compound & symmetry & case & theory & remark & result \\
\hline
tetragonal GeSiO$_{4}$ & P$\bar{4}$2$_{1}$m & +1.6% biaxial strain in the (001) plane & PBEsol & - & m$_{e}$* 0.33 m_e \\
orthorhombic Fe$_{3}$Co & Cmmm & - & PBEsol & - & V/N 10.9 Å³/atom \\
hexagonal CaAgGe & P6$_{3}$/mmc & - & r²SCAN & - & mass density 5.600 g/cm3; avg. NN distance r$_{NN}$ 2.822 Å; cell length a 4.562 Å; lattice constant c 7.257 Å; average Ag-site bond length (3 nearest neighbors) 2.634 Å \\
Y5C & R-3m & - & r²SCAN & - & formation energy -0.20 eV per atom \\
monoclinic Y$_{4}$CuO$_{7}$ & C2/m & - & HSE06 & - & DOS near E$_{F}$ (about ±0.4 eV) 0.046 states/eV per atom \\
orthorhombic Ni$_{3}$Cu$_{3}$Ga$_{2}$ & Pmmm & +3% biaxial strain in the (010) plane & PET-OMat-S (machine-learned potential) & - & V/N 12.2 Å³/atom \\
monoclinic PbCd$_{3}$S$_{4}$ & Pm & - & PBEsol & doubtful: two programs disagree under PBEsol & computed energy gap 0.90 eV \\
tetragonal Pu$_{2}$InGa & P4/mmm & - & PBEsol & doubtful & formation energy -0.42 eV per atom \\
COS & R3m & - & HSE06+D3 & - & computed energy gap 6.18 eV \\
trigonal Zr$_{3}$S$_{4}$Te$_{2}$ & P3m1 & at 6 GPa & r2SCAN+D3(BJ) & - & DOS near E$_{F}$ (about ±0.2 eV) 0.236 states/eV per atom \\
tetragonal BaMn$_{2}$Al$_{2}$ & I4/mmm & on the lattice of BaMn2Sn2 & HSE12 & - & total magnetic moment per atom 0.00 μB per atom \\
monoclinic Al$_{4}$SiO$_{8}$ & C2/m & -3.6% biaxial strain in the (001) plane & PET-OMat-S+D3(BJ) (machine-learned potential) & - & V/N 9.1 Å³/atom \\
monoclinic Sn$_{3}$Ge$_{5}$Se$_{8}$ & Cm & Cm order with 75% unlike pairs & rev-vdW-DF2 & - & formation energy -0.33 eV per atom \\
monoclinic BaSrO$_{4}$ & C2/m & at 16 GPa & G0W0+BSE & - & binding energy of the first direct exciton 1.264 eV; power reflection coefficient at 589 nm 9.354 %; refractive index at 589 nm 1.881 \\
rhombohedral ZnNiO$_{2}$ & R3m & spins up-down-up-down & HSE06 & - & largest local magnetic moment (spin contribution) 1.723 Bohr magnetons \\
tetragonal Zr$_{3}$MoCo$_{2}$Cu$_{2}$ & P4mm & - & r²SCAN & - & incompressibility 152 GPa \\